We ran PBEsol on HSE06 geometries on a pair made of a hydrogen interstitial defect and chlorine on the carbon site in 4H-silicon carbide (4H polytype, charge -1, spin 1/2, on the hexagonal site of C, about C1 symmetry, nucleus: H with 1 Si at 1.49 Å, part of the defect, 5.26 Å from the atom with the most spin) and found that its isotropic hyperfine constant a of the ¹H nucleus is -0.22 MHz, its electron–nuclear dipolar coupling A_dip of ¹H (A∥ = A_iso + 2A_dip) is 0.23 MHz and its local spin population from Voronoi analysis is 0.000 electrons.